First-principles data

At the N12 level, Zr substituting for W (ZrW) in MgWRh2 (P4/mmm) (1 of 8 replaced) shows a DOS near EF (about ±0.4 eV) of 0.598 states/eV per atom. At the r²SCAN level, a neutral vacant Ni site (VNi) in MgHfNi4 (F-43m) (simulation box of 24 atoms) shows an average nearest-neighbor outward relaxation at the defect site of -0.038 Å and a largest displacement of a host atom of 0.044 Å. At the DD-RSH-CAM level, Cs2ZnSi (Cmcm) shows a calculated largest spacing between adjacent energy levels near the Fermi level of 1.258 eV and a calculated energy separation between the highest filled and lowest empty states of 1.258 eV. At the r²SCAN level, the (0 0 1) face of AgSbS2 (P2/c) (d_slab = 10.8 Å) shows an electron affinity (EA) of 3.98 eV. According to rVV10, ordered GaSe0.75S0.25 (C2/m) has a lowest ω_opt(Γ) (< 0 if imaginary) of 17.87 cm⁻¹. At the r²SCAN level, a neutral vacant B site (VB) in CaRuB (P4/nmm) (simulation box of 24 atoms) shows an average nearest-neighbor outward relaxation at the defect site of 0.034 Å and a largest displacement of a host atom of 0.063 Å. According to r²SCAN, WAlGe (I4mm) has a DOS near EF (about ±0.4 eV) of 0.419 states/eV per atom and an energy relative to the composition-weighted average of WGe2 and WAl2 in their I4/mmm forms of -97.32 meV per atom. According to PBEsol, the (10-11) face of BaGa3 (P6_3/mmc) (d_slab = 7.3 Å) has a DOS near EF (about ±0.2 eV) of 0.660 states/eV per atom. According to HSE06, the (10-10) face of CsVMo2O8 (P-3m1) (d_slab = 9.8 Å) has a largest local magnetic moment (spin contribution) of 0.766 μ_B. According to PBEsol, HfZr4Ag (P4/mmm) (remark: without LO-TO splitting) has a highest-frequency Γ mode without LO–TO splitting of 185 cm⁻¹. At the BEEF-vdW level, the (0 1 0) face of Y2ScZr3N6 (C2/m) (d_slab = 14.7 Å) shows a DOS near EF (about ±0.2 eV) of 0.402 states/eV per atom. According to PBEsol, the (1 0 1) face of Ag2HgBr4 (I-42m) (d_slab = 5.4 Å) has a γ_surf of 0.10 J/m^2. According to HSE06, La6Sc3CoPt5 (Pm) (middle pair) has a DOS near EF (about ±0.4 eV) of 0.769 states/eV per atom. At the HSE12s level, Sc substituting for Y (ScY) in Y2Pt3AlSi4 (P-4m2) (1 of 8 replaced) shows a DOS near EF (about ±0.4 eV) of 0.228 states/eV per atom. At the PBEsol level, the (100) surface of In3Al2P2As3 (Imm2) (8.2 Å film) shows a γ_surf of 0.68 J/m^2. At the r²SCAN level, Co substituting for Rh (CoRh) in RhNiCu2 (I-4m2) (1 of 8 replaced) shows a DOS near EF (about ±0.4 eV) of 0.817 states/eV per atom, a spin polarization near EF of -47.33 %, a cell spin magnetic moment of 12.31 μ_B and a largest local magnetic moment (spin contribution) of 2.039 μ_B.